First-principles data

According to HSE06, monoclinic Ti10SiGe in C2/m (remark: doubtful: it includes the strain energy of another functional's geometry) has an excess enthalpy over a mechanical mixture of Cmmm Ti5Si and Cmmm Ti5Ge of 0.790 meV/atom.